First-principles data

DFT-PBEsol run on interstitial O at the 104° (2 -3 5)/(-1 0 -1) asymmetric grain boundary in MnP-type NiSi, MLIP stability rank 141/156 (rank 1 most stable), solute coverage 0.79 atoms/nm² (remark: not checked against measurements; may depend on the cell's size) finished: segregation energy relative to the most stable site in bulk NiSi (negative if bound) = -0.20 eV
rev-vdW-DF2//r²SCAN+rVV10 run on hydroxylated α-Al2O3(0001), with 15.3 bridging OH per nm², reaction O-AlEt2* + H2O → O-AlEt(OH)* + C2H6 (co-reactant's ligand exchange; following O-H* + AlEt3 → O-AlEt2* + C2H6; the grafted Al is bonded to one O and one OH of the surface), 1.37 nm² cell (remark: r2SCAN+rVV10 missed its lab check on barriers) finished: ΔE‡ (from the adsorbed state) = 0.72 eV, transition-state energy relative to the separated reactants = 0.07 eV, Ea,rev (from adsorbed products) = 2.05 eV
ωB97M-V/SMD//B3LYP-D4 with no outer waters run on monoanion [SbF(OH)3]⁻ in water solution, seesaw geometry, singlet state finished: HOMO eigenvalue = -9.181 eV, LUMO energy (may be a diffuse state) = 1.081 eV, implicit solvation energy = -273.1 kJ/mol, total dipole moment (COM origin) = 2.75 D
DD-PBE0 run on F on O's site in amorphous In2O3, at an O site originally bonded to In at 2.09 Å, In at 2.10 Å, In at 2.17 Å (remark: a learned potential made the glass; not checked against measurements; one site in one model) finished: (1-/1+) level's depth below the conduction band minimum = -0.97 eV
ωB97M-V//r²SCAN+rVV10 run on SnF4 (001), ligand transfer F* + SiCl2(CH3)2 → Cl* + SiFCl(CH3)2, which hands Cl to a top Sn atom (originally bonded to 6 F), surface area of 1.65 nm² per cell (remark: not checked against measurements) finished: reactant adsorption energy before reaction (negative means binding) = -0.35 eV, reaction energy at infinite separation of both reactants and products = -0.82 eV, energy of reaction from the isolated reactants to the adsorbed products, without desorption = -1.29 eV, desorption energy of the gaseous reaction product = 0.47 eV
r²SCAN-D4//ωB97X-D3(BJ) run on electron-impact cracking of SiFI2 gas to SiI2⁺ + F + 2e⁻ (remark: not checked against measurements) finished: thermochemical threshold Eth(0 K) = 13.37 eV
DFT-PBEsol run on Sc-doped tetragonal (P42/nmc) Hf0.5Zr0.5O2 with Sc on 12.5% of cation sites and compensating vacancies on 3.12% of O sites, epitaxially strained to the (001) plane of the polar phase at 0% biaxial strain, in its own lowest-energy orientation, single Hf14Zr14Sc4O62 SQS (remark: not checked against measurements; the tetragonal cell is distorted, and is tetragonal only on average) finished: smallest pseudocubic lattice constant = 5.038 angstrom, second-longest pseudocubic lattice parameter = 5.082 angstrom, long-axis lattice parameter of the pseudocubic cell = 5.209 angstrom
HSE06 on r²SCAN geometries run on a-InGaZnO (In:Ga:Zn = 2:1:2), O atom (bonded to 2 In, 1 Ga and 1 Zn; 2.78 Å from the defect) at an O vacancy (charge 0; the missing O was bonded to 1 In, 1 Ga and 2 Zn; nearest metals Zn at 1.5 Å, Ga at 1.7 Å, In at 1.9 Å, Zn at 2.6 Å and Zn at 3.6 Å) (remark: such values missed their lab check; a learned potential made the glass) finished: nuclear quadrupole coupling constant C_Q of ¹⁷O = -3.94 MHz
transition-state theory on r²SCAN+rVV10 (no better than guessing on published processes) run on pristine Ru(0001) compared to a-SiO2 with a surface OH density of 4.1 per nm², initial uptake of bis(cyclopentadienyl)dihydridomolybdenum with no inhibitor, p_precursor = 10 Pa (remark: this method missed its lab check on sticking probabilities; first steps on ideal surfaces, not a film's selectivity; one patch of a glass that a learned potential made; the slab has a lower form; this approach missed its lab check on selectivity; uptake on Ru(0001) may be too high; uptake on SiO2 may be too high) finished: base-10 logarithm of the uptake rate on Ru(0001) relative to SiO2 at 350 °C = 6.5
transition-state theory on r²SCAN+rVV10 run on clean Cu(111), HfCl4 adsorbed on a full inhibitor layer of pivalic acid (bound by tBuCOOH → C5H9O2* + ½ H2; 3.4 per nm²), surface cell area 1.48 nm², p = 10 Pa (remark: not checked against measurements; with estimated vibrations) finished: base-10 logarithm of the equilibrium fractional coverage of the intact adsorbate at 250 °C, without reactions = -10.1
RPBE//r²SCAN+rVV10 run on β-Si3N4(0001) with 6.0 NH2 and 6.0 NH per nm², etch step (*N)2(*NH)SiBr + H2O(g) → (*N)2SiBr(OH)···*NH2 (H2O adding across the Si-N back bond (to *NH)), 1.50 nm² cell (remark: not checked against measurements; other bonds change too; the product isn't quite the equation's) finished: energy of reaction (infinitely separated reactants to product) = -0.72 eV
DFT (r2SCAN) run on melt-quenched amorphous InGaZnO4 (quench rate 3 K/ps), O atom (bonded to 2 In, 1 Ga and 1 Zn; 3.50 Å from the defect) at an O vacancy (charge +2; the missing O was bonded to 2 Ga and 1 Zn; nearest metals Ga at 1.9 Å, Ga at 2.0 Å, Zn at 2.7 Å, Zn at 2.8 Å and Zn at 3.2 Å) (remark: not checked against measurements; a learned potential made the glass; without the cell's charged background, about 0.2 eV higher per unit of positive charge; with the core hole its sign may differ) finished: initial-state O 1s core-level shift (CLS) from the mean O binding energy in the defect-free film = 0.34 eV, initial-state O 1s core-level binding energy shift relative to the same atom in the defect-free structure = -0.14 eV
hybrid DFT (HSE06) run on N dangling bond (backed by three Al) with O in place of the N near the interface of Al2O3 on Al0.25Ga0.75N(0001), in the Al0.25Ga0.75N, 1.3 Å away from interface 2 with Al2O3, nitrogen face (000-1) (remark: one site in one model; this method missed its lab check) finished: thermodynamic charge transition level ε(+1/0) referenced to the Al0.25Ga0.75N valence band maximum = 0.68 eV
HSE06-D3(BJ)//r²SCAN+rVV10 run on five-coordinate site of α-AlF3(01-12), reaction Al(acac)3* → Al vacancy + Al(acac)3(g) at a top Al atom (originally bonded to 5 F), surface area of 1.92 nm² per cell (remark: not checked against measurements; a state may be metastable) finished: E_des(etch product) = 3.49 eV
r²SCAN+rVV10 run on H-passivated Si(100)-2×1 with each dimer atom bonded to one H, SiH4 adsorbed, A = 1.18 nm² per cell finished: dipole moment change per cell upon adsorption (positive end outward = positive) = 0.00 e Å, shift in the adsorption energy due to zero-point vibrations = 0.04 eV, adsorption entropy ΔS_ads at 250 °C and 1 bar, harmonic approximation = -104 J/(mol K)
hybrid DFT (HSE06) run on beta-Ga2O3, Ga-site Cu (Cu_Ga), charge +1, spin 3/2, on the Ga site with 6 O at a mean 2.00 Å, about Cs symmetry, nucleus: O with 2 Ga at 1.93 Å and 1 Cu at 2.03 Å, 2.03 Å from the atom with the most spin finished: principal component of A(¹⁷O) with the smallest absolute value = -4.91 MHz, intermediate-magnitude principal value of the ¹⁷O hyperfine tensor = -18.2 MHz, principal component of A(¹⁷O) with the largest absolute value = -101 MHz, core-polarisation term of the isotropic ¹⁷O HFCC = 30.8 MHz
rev-vdW-DF2//r²SCAN+rVV10 run on AlN(0001), with NH2 on three in four of the top Al atoms and NH3 on the rest, reaction N-H* + HfCp2Me2 → N-Hf(C5H5)2Me* + CH4 (HfCp2Me2 = bis(cyclopentadienyl)dimethylhafnium), 1.00 nm² cell (remark: not checked against measurements; the polar slab has an unscreened field) finished: final-state energy with products adsorbed, relative to reactants at infinite separation = -0.18 eV, reaction energy including product desorption, relative to the separated reactants = 0.03 eV, energy of the separated products relative to the separated reactants, with surface annealing = -0.26 eV, reaction energy for desorption of the gaseous product = 0.22 eV
ωB97M-V/SMD//B3LYP-D4 with no outer waters run on aqueous [WO(OH)2(H2O)3]⁺ ion, distorted octahedron, spin multiplicity 2 finished: HOMO eigenvalue = -8.424 eV, LUMO energy (may be a diffuse state) = 0.293 eV, implicit solvation energy = -429.5 kJ/mol, total dipole moment (COM origin) = 15.31 D
DFT (r2SCAN) run on a-InGaZnO (In:Ga:Zn = 3:1:1), O atom (bonded to 3 In and 1 Zn; 3.42 Å from the defect) at an O vacancy holding two H (charge 0; as two H on metals; the missing O was bonded to 2 In and 2 Zn; nearest metals Zn at 1.9 Å, In at 2.2 Å, Zn at 2.5 Å, In at 2.5 Å and Zn at 3.0 Å) (remark: not checked against measurements; a learned potential made the glass; with the core hole its sign may differ) finished: initial-state O 1s core-level shift (CLS) from the mean O binding energy in the defect-free film = 0.20 eV, initial-state O 1s core-level binding energy shift relative to the same atom in the defect-free structure = 0.29 eV
r²SCAN+rVV10 run on free-standing pristine h-BN monolayer with one Ag adatom, relaxed adsorption geometry finished: atoms-in-molecules (AIM) charge on Ag = 0.00 e, Hirshfeld atomic spin moment, Ag = 0.84 μB, total magnetization = 1 μB, shortest Ag-N distance = 2.73 angstrom, shortest Ag-B distance = 3.07 angstrom
r²SCAN + Boltzmann transport (3- and 4-phonon and isotope scattering) run on zinc-blende BP [F-43m, no. 216] (remark: only informally compared with measurements) finished: lattice contribution to thermal conductivity at 300 K including boundary scattering with Lb = 20 nm = 34.0 W m⁻¹ K⁻¹, lattice contribution to thermal conductivity at 300 K including boundary scattering with Lb = 100 nm = 105 W m⁻¹ K⁻¹, lattice contribution to thermal conductivity at 300 K including boundary scattering with Lb = 1000 nm = 272 W m⁻¹ K⁻¹
rev-vdW-DF2 run on reaction Ir(EtCp)(CO)2* → Ir(CO)2* + (EtCp)* on Ir(111) finished: Ir-C separation at the saddle point for the dissociating bond = 2.39 angstrom, modulus of the imaginary harmonic frequency of the transition structure on a rigid slab = 116 cm⁻¹, net Bader charge of the adsorbate at the transition state = -0.20 e, ZPE correction to Ea,fwd = -0.03 eV
ωB97M-V/SMD//B3LYP-D4 run on aqueous cleavage of the Si-O bond of Si(C2H5)(OH)2-OSiH3 (a cluster model of a low-k film or a silane's monolayer) by acid hydrolysis with H3O⁺, with 3 extra explicit water molecules and 1 M etchant, via an associative route (remark: this method missed its lab check; probably too high, as the hydronium must stay beside the bond) finished: G(reactant complex) − G(separated reactants) at 25 °C = 33.7 kJ/mol, Gibbs free energy of the first transition state (Si-O bond formation and 2 H transfers) relative to the separated reactants at 25 °C = 90.9 kJ/mol, free energy of the adduct intermediate relative to the isolated reactants at 25 °C = 88.9 kJ/mol, free energy of the second transition state (Si–O bond breaking and hydrogen transfer) with respect to the isolated reactants at 25 °C = 91.0 kJ/mol, free energy of the product complex with respect to the isolated reactants at 25 °C = 53.6 kJ/mol
r²SCAN+rVV10 run on α-cristobalite SiO2(101) with 4.9 single silanols per nm², band of the bend of OH bonded to Si (the lower in wavenumber of 2 such; one mode per cell) at the reacting site before the step O-H* + Hf(OMe)4 → O-Hf(OMe)3* + MeOH, 1.6 nm² cell finished: weight of the assigned motion in the band = 78 %